{"compound": "Ga2AlB2N5", "space_group": "No. 44", "method": "GGA-PBEsol", "strong-absorption edge at α = 10 × 10⁴ cm⁻¹ [eV]": 4.469, "R(589 nm) [%]": 17.07, "index of refraction at 589 nm": 2.408, "extinction coefficient at 589 nm": 0.000, "index of refraction at 193 nm": 3.058, "extinction coefficient at 193 nm": 0.793}
{"compound": "CsBaP", "space_group": "No. 216", "method": "SCAN+rVV10", "strong-absorption edge at α = 10 × 10⁴ cm⁻¹ [eV]": 1.690, "R(589 nm) [%]": 30.83, "index of refraction at 589 nm": 3.122, "extinction coefficient at 589 nm": 1.032, "index of refraction at 193 nm": 1.062, "extinction coefficient at 193 nm": 1.587}
{"compound": "Ga2SeSTe", "space_group": "Cc", "system": "+1.5% shear strain between [010] and [001]", "method": "B1WC", "strong-absorption edge at α = 10 × 10⁴ cm⁻¹ [eV]": 3.193, "R(589 nm) [%]": 20.93, "index of refraction at 589 nm": 2.687, "extinction coefficient at 589 nm": 0.000, "index of refraction at 193 nm": 2.345, "extinction coefficient at 193 nm": 2.120}
{"compound": "HfSn2PtS8", "space_group": "P3m1", "system": "+3.6% biaxial strain in the (0001) plane, other dimensions held", "method": "TM", "strong-absorption edge at α = 10 × 10⁴ cm⁻¹ [eV]": 1.847, "R(589 nm) [%]": 33.74, "index of refraction at 589 nm": 3.556, "extinction coefficient at 589 nm": 0.842, "index of refraction at 193 nm": 2.300, "extinction coefficient at 193 nm": 1.805}
{"compound": "Ag2CaSiS4", "space_group": "No. 31", "system": "+3% biaxial strain in the (001) plane, other dimensions held", "method": "HSE", "strong-absorption edge at α = 10 × 10⁴ cm⁻¹ [eV]": 4.109, "R(589 nm) [%]": 15.66, "index of refraction at 589 nm": 2.310, "extinction coefficient at 589 nm": 0.000, "index of refraction at 193 nm": 2.272, "extinction coefficient at 193 nm": 1.270}
{"compound": "CaNbVO6", "space_group": "P-1", "system": "P-1 order with 33% unlike pairs", "method": "HSE", "strong-absorption edge at α = 10 × 10⁴ cm⁻¹ [eV]": 4.646, "R(589 nm) [%]": 13.13, "index of refraction at 589 nm": 2.137, "extinction coefficient at 589 nm": 0.000, "index of refraction at 193 nm": 2.543, "extinction coefficient at 193 nm": 0.787}
{"compound": "HfZrS6", "space_group": "No. 6", "method": "B3PW91", "strong-absorption edge at α = 10 × 10⁴ cm⁻¹ [eV]": 3.105, "R(589 nm) [%]": 22.38, "index of refraction at 589 nm": 2.796, "extinction coefficient at 589 nm": 0.000, "index of refraction at 193 nm": 2.818, "extinction coefficient at 193 nm": 2.298}
{"compound": "Na2ScBiSe2S2", "space_group": "No. 10", "system": "+0.5% biaxial strain in the (001) plane", "method": "r²SCAN", "strong-absorption edge at α = 10 × 10⁴ cm⁻¹ [eV]": 2.650, "R(589 nm) [%]": 27.53, "index of refraction at 589 nm": 3.208, "extinction coefficient at 589 nm": 0.001, "index of refraction at 193 nm": 0.822, "extinction coefficient at 193 nm": 1.602}
{"compound": "Na2O", "space_group": "Pnma", "method": "r²SCAN", "strong-absorption edge at α = 10 × 10⁴ cm⁻¹ [eV]": 3.548, "R(589 nm) [%]": 7.540, "index of refraction at 589 nm": 1.757, "extinction coefficient at 589 nm": 0.000, "index of refraction at 193 nm": 1.796, "extinction coefficient at 193 nm": 0.541}
{"compound": "NaBe2Zn2P3", "space_group": "No. 160", "system": "R3m order with 67% unlike pairs", "method": "HSE", "strong-absorption edge at α = 10 × 10⁴ cm⁻¹ [eV]": 2.766, "R(589 nm) [%]": 27.27, "index of refraction at 589 nm": 3.186, "extinction coefficient at 589 nm": 0.001, "index of refraction at 193 nm": 1.950, "extinction coefficient at 193 nm": 3.043}
{"compound": "Cd4Ga6O12S", "space_group": "No. 217", "method": "DD-r2SCANH", "strong-absorption edge at α = 10 × 10⁴ cm⁻¹ [eV]": 4.830, "R(589 nm) [%]": 7.204, "index of refraction at 589 nm": 1.734, "extinction coefficient at 589 nm": 0.000, "index of refraction at 193 nm": 1.956, "extinction coefficient at 193 nm": 0.338}
{"compound": "InGa3PSb3", "space_group": "No. 38", "system": "-3% biaxial strain in the (100) plane", "method": "r²SCAN", "strong-absorption edge at α = 10 × 10⁴ cm⁻¹ [eV]": 1.784, "R(589 nm) [%]": 41.29, "index of refraction at 589 nm": 4.341, "index of refraction at 193 nm": 0.963, "extinction coefficient at 193 nm": 2.495}
{"compound": "As4Se2S3", "space_group": "No. 15", "method": "LDA", "strong-absorption edge at α = 10 × 10⁴ cm⁻¹ [eV]": 1.440, "R(589 nm) [%]": 38.78, "index of refraction at 589 nm": 3.763, "index of refraction at 193 nm": 1.785, "extinction coefficient at 193 nm": 1.760}
{"compound": "T-yttrium orthoniobate", "system": "+2% biaxial strain in the (001) plane, other dimensions held", "method": "HSE", "strong-absorption edge at α = 10 × 10⁴ cm⁻¹ [eV]": 5.741, "R(589 nm) [%]": 12.51, "index of refraction at 589 nm": 2.094, "extinction coefficient at 589 nm": 0.000, "index of refraction at 193 nm": 2.872, "extinction coefficient at 193 nm": 0.863}
{"compound": "BaGeAs2O8", "space_group": "No. 12", "system": "+1.6% biaxial strain in the (001) plane", "method": "GGA-PBEsol", "strong-absorption edge at α = 10 × 10⁴ cm⁻¹ [eV]": 4.222, "R(589 nm) [%]": 10.83, "index of refraction at 589 nm": 1.981, "extinction coefficient at 589 nm": 0.000, "index of refraction at 193 nm": 1.990, "extinction coefficient at 193 nm": 0.586}
{"compound": "CaCu2GeSe4", "space_group": "I-4", "method": "SOGGA", "strong-absorption edge at α = 10 × 10⁴ cm⁻¹ [eV]": 1.190, "R(589 nm) [%]": 23.95, "index of refraction at 589 nm": 2.530, "extinction coefficient at 589 nm": 0.920, "index of refraction at 193 nm": 1.838, "extinction coefficient at 193 nm": 1.837}